Task: estimate the r2SCAN result for LiCaBi [No. 129].
Answer: crystal density 5.36 g/cc, energy above the lowest-energy combination of other phases 21 meV atom⁻¹ and E$_{coh}$ per atom 2.93 eV per atom

Task: estimate the r2SCAN result for CsPtAg [No. 194].
Answer: magnetic moment per atom 0.00 μB/atom

Q: What does r2SCAN give for Li2BaSnSe4 [I-42m, tetragonal]?
A: The energy change ΔE on giving off solid Se is 0.89 eV per atom and the mass fraction released as Se in the first step is 13.5 %.

Task: estimate the r2SCAN result for PtRh$_2$O$_4$ [No. 10].
Answer: mean atomic volume 11.3 Å^3/atom

Task: estimate the r2SCAN result for KFeN$_2$ [No. 15].
Answer: theoretical bandgap energy 0.35 eV

Q: What does r2SCAN+U give for ordered W$_{0.5}$Mo$_{0.5}$F$_3$ [No. 14]?
A: The mean atomic volume is 14.2 Å^3/atom.

Task: estimate the r2SCAN result for TaW2 [P-3m1].
Answer: crystal density 18.45 g/cc, E$_{coh}$ per atom 8.05 eV per atom and N(E$_F$) 0.40 per eV per atom

Q: What does r2SCAN give for CsCd$_3$ScTe$_5$ [No. 160]?
A: The mean atomic volume is 35.9 Å^3/atom.

Task: estimate the r2SCAN+rVV10 result for BeF$_2$ [No. 227].
Answer: crystal density 1.73 g/cc and E$_{coh}$ per atom 5.37 eV per atom
When it is measured, the cohesive energy is 359.4 kcal/mol, or 5.195 eV per atom (β-cristobalite). When BeF2 (amorphous, glass) is measured, the density is 1.99 g/cm³.

Task: estimate the r2SCAN+U result for RbVF$_4$ [No. 127].
Answer: theoretical bandgap energy 1.74 eV

Q: What does r2SCAN give for CuMgMn4Ge2O12 [P1]?
A: The mean atomic volume is 9.9 Å^3/atom.

Task: estimate the r2SCAN result for TiV2BeGe [I4/mmm].
Answer: formation enthalpy -0.43 eV per atom

Q: What does r2SCAN+U give for NaLaNiRuO6 [R3]?
A: The mean atomic volume is 11.5 Å^3/atom.

Q: What does r2SCAN give for AcCuSn [No. 187]?
A: The mean atomic volume is 27.4 Å^3/atom.

Q: What does r2SCAN give for Cs$_2$GaAlH$_4$ [No. 26]?
A: The magnetic moment per atom is 0.00 μB/atom.

Task: estimate the r2SCAN+D4 result for I$_2$O$_5$ [No. 7].
Answer: mean atomic volume 15.7 Å^3/atom